Calculated properties

r2SCAN+rVV10 predicts that NH3 adsorbed on bare NiO(100) (coverage 0.73 per nm², intact) (remark: no Hubbard U) has a net Bader charge of the adsorbate of 0.11 e, a vacuum level shift upon adsorption of -0.60 eV and an adsorbate spin magnetic moment from Hirshfeld partitioning (absolute value) of 0.04 Bohr magnetons.
r2SCAN+rVV10//rev-vdW-DF2 predicts that the reaction CH3NH2* → CH3* + NH2* on Ru(10-15) (remark: the same calculation in rev-vdW-DF2 missed its lab check) has an activation energy from the adsorbed reactant of 1.77 eV and a transition-state level on the energy profile, with the gas-phase reactant as zero of 0.05 eV.
r2SCAN+rVV10//rev-vdW-DF2 gives AlH₂Br adspecies on the Al termination of Al₃Ta(110) (remark: the same calculation in rev-vdW-DF2 missed its lab check) an adsorption energy E_ads (negative = bound) of -2.44 eV and a formation energy relative to Al(s), HBr(g) and H₂(g) of -2.54 eV.
detailed balance with unit sticking on rev-vdW-DF2 predicts that SiF3CH3 adsorbed on Si-terminated C49-TiSi2(021) (axes a < c < b) (remark: this method missed its lab check on binding energies) has a base-10 logarithm of the desorption rate constant in s⁻¹ at 200 °C of 13.0, a base-10 logarithm of the desorption rate constant in s⁻¹ at 300 °C of 13.3 and a base-10 logarithm of the desorption rate constant in s⁻¹ at 400 °C of 13.5.
r2SCAN with HSE06 band edges predicts that a Ptᵢ center in monoclinic O₂Zr (at the chemical-potential limit giving the lowest formation energy, Δμ(Pt) = 0 eV (elemental reference)) (remark: a lower state may be missing; an unsure finite-size correction; not checked against measurements) has a formation energy at the VBM for charge state +3 of -2.46 eV.
r2SCAN-D4//ωB97X-D3(BJ) gives the gas-phase dissociative ionization e⁻ + TiCl3(NH2) → TiCl2(NH2)⁺ + Cl + 2 e⁻ (remark: not checked against measurements) a thermodynamic threshold (T = 0 K) of 12.11 eV.
DD-PBE0 on HSE06 geometries predicts that interstitial O next to interstitial O in β-Ga2O3 (C2/m) (charge -1, spin 1/2, about Ci symmetry, nucleus: O with 3 Ga at 1.84 to 1.96 Å, 2.52 Å from the atom with the most spin, mean of 2 alike) (remark: this charge is never the stable one) has a ¹⁷O A_iso of -7.83 MHz, a ¹⁷O dipolar hyperfine coupling T (A∥ = a_iso + 2T) of -2.97 MHz, an electric quadrupole interaction constant eQV_zz/h of O-17 of 5.54 MHz and a net spin within the atom's Voronoi cell of 0.014 electrons.
DFT (r2SCAN) gives fluorine incorporated in place of oxygen in an amorphous oxide of In, Ga and Zn in the atomic ratio 1:3:2 (on O site, pre-defect bond distances 1.82 Å to Ga and 1.99/2.00/2.02 Å to Zn) (remark: a learned potential made the glass; not checked against measurements; one site in one model) a trap depth E_c − E_t (-1/+1) of -0.57 eV.
DFT-PBEsol gives wurtzite-structure ZnO with 4.17% cation-site occupancy by scandium and 2.08% charge-compensating metal-site vacancies (σ = 0, Zn₄₅Sc₂O₄₈ SQS (one configuration), homogeneous P reversal, wurtzite → h-BN-like → inverted wurtzite) (remark: not checked against measurements) an energy barrier to polarisation reversal, ΔE_b of 91.8 meV per formula unit and an energy of the polarization-reversed state with respect to the starting state, for a fixed dopant arrangement of -0.4 meV per formula unit.
HSE06 ΔSCF on r2SCAN+rVV10 geometries gives an O atom (in CO; bonded to C) of reacted W(CO)6 (split into C5O5W (on Si) and CO (on Si)) on bare Si(100) p(2×2) surface with tilted dimers (areal coverage of 0.85 per square nanometer) (remark: its lab check passed, but had no case like this; other products may be lower; less sure, as electrons probably drifted into a level that the hole pulls down) an O 1s core ionization energy (relative to the vacuum level of the surface with no adsorbate, calibrated using one experimental peak) of 538.72 eV.
transition-state theory on rev-vdW-DF2//r2SCAN+rVV10 predicts that the reaction O-H* + HfCp2Cl2 → O-Hf(C5H5)2Cl* + HCl (HfCp2Cl2 = dichlorobis(cyclopentadienyl)hafnium) at a full inhibitor layer of aniline (bound by aniline + OH* → C6H6N* + H2O; 4.2 per nm²), less one molecule per cell, on amorphous HfO₂ with 6.7 OH per 100 Å² of surface (cell footprint 1.19 nm², gas pressure set to 10 Pa) (remark: not checked against measurements; a surface atom is drawn up, over an unknown barrier; from a constrained structure, not a true saddle; one patch of a glass that a learned potential made; with estimated vibrations) has a log10 of the net turnover frequency in s⁻¹ at 150 °C, neglecting competing reactions of -17.0, a log10 of the net turnover frequency in s⁻¹ at 250 °C, neglecting competing reactions of -13.5 and a log10 of the net turnover frequency in s⁻¹ at 350 °C, neglecting competing reactions of -11.1.
RPBE + a Boltzmann size-effect model predicts that Au₂Si₂Y (I4/mmm) (no grain boundaries, completely diffuse surface scattering, orientation average) (remark: not checked against measurements; its bulk resistivity comes from a calculation that missed its lab check) has a resistivity of a 5 nm wide square wire at 295 K of 52.7 micro-ohm cm, a resistivity of a 10 nm wide square wire at 295 K of 35.6 micro-ohm cm, a resistivity of a 20 nm wide square wire at 295 K of 27.0 micro-ohm cm and a resistivity of a 50 nm wide square wire at 295 K of 22.0 micro-ohm cm.
hybrid DFT (HSE06) predicts that Hᵢ–Ge_Al in 2H-AlN (minimum-energy configuration at every charge state) (remark: not checked against measurements) has a ΔE_f (q = 0) at a hydrostatic volume change ΔV/V_0 = -1.5% of 76 meV, a ΔE_f (q = 0) at a hydrostatic volume change ΔV/V_0 = +1.5% of -74 meV, a formation energy at -2% (001) biaxial strain relative to the unstrained crystal, q = 0 of 13 meV, a formation energy at +2% (001) biaxial strain relative to the unstrained crystal, q = 0 of -20 meV, a formation energy at -1% strain under [100] uniaxial stress relative to the unstrained crystal, charge state 0, energetically most favourable orientation of 3 meV and a formation energy at +1% strain under [100] uniaxial stress relative to the unstrained crystal, charge state 0, energetically most favourable orientation of -5 meV.
r2SCAN+rVV10 predicts that Li and Ti co-doped wurtzite GaN (4.17% and 8.33% of cation sites, respectively) (no applied stress, one SQS realization with cell contents Ga₄₂Ti₄Li₂N₄₈) has an effective coordination number (ECN) of N of 4.0 and a mean N bond length of 1.945 Å.
ωB97X-D3(BJ) predicts that the transition state for gas-phase addition of NH₃ to RuOF₄ to form Ru(NH₂)(OH)F₄ (along the triplet reaction coordinate) (remark: spin-contaminated) has an absolute value of the imaginary frequency of 1888 1/cm, an O–N distance for the extra bond between the two reactants of 2.16 Å, a Mayer bond index of the additional O–N bond joining the two reactants of 0.15, a sum of Hirshfeld atomic charges Σq over the fragment from reactant 1 of -0.31 e and a net spin population on the first reactant fragment of 2.43.
binary-encounter-Bethe (BEB) theory on Hartree-Fock orbitals with an ωB97M-V threshold predicts that gaseous MoOF (name: fluorooxomolybdenum) (remark: not checked against measurements; Hartree-Fock's electronic state may differ from DFT's) has a peak electron-impact TICS of 6.47 Å² and an electron energy at the ionization cross section maximum of 94 eV.